DFT results

compound  space group  system  method  E(ε) − E(0) [meV/atom]  uniaxial stress σ (positive in tension) [GPa]
cubic barium stannate  Pm-3m  under uniaxial strain of +1% in the [111] direction  DFT-PBEsol  0.920  2.290